DFT results

compound & space group & case & theory & remark & formation energy [eV] \\
\hline
Zn2BeSe2Te & P3m1 & neutral Zn on the Te site, relative to the pure elements, supercell of 24 atoms & GGA-PBEsol & - & 4.13 \\
FeV11 & C2/m & neutral vacant vanadium site (site 1 of 5), supercell of 24 atoms, under iron-rich conditions & HSE & doubtful: it includes the strain energy of another functional's geometry & 2.38 \\
tetragonal Rb2TeI6 & - & neutral I on the Te site, relative to the pure elements, supercell of 36 atoms & LDA & doubtful: it includes the strain energy of another functional's geometry & 1.45 \\
Sr3Zn8Ga3 & P-1 & neutral Zn vacancy (6-fold site), 28-atom cell, from the pure elements & HSE & doubtful: it includes the strain energy of another functional's geometry & 0.81 \\
GaNi2V & P63/mmc & neutral vacant Ga site, relative to the pure elements, supercell of 32 atoms & r²SCAN & - & 2.71 \\
TiZr2Se6 & - & neutral Se on the Ti site in a sheet, relative to the pure elements, supercell of 36 atoms & MACE-MPA-0 (machine-learned potential) & - & 4.39 \\
Al2Fe6B & P-62m & neutral vacant Fe site (13-fold site), relative to the pure elements, supercell of 27 atoms & r2SCAN+rVV10 & doubtful: it includes the strain energy of another functional's geometry & 1.67 \\
ZrPbSc2O6 & R3 & neutral interstitial Pb, relative to the pure elements, supercell of 30 atoms & MACE-MPA-0 (machine-learned potential) & - & 5.34 \\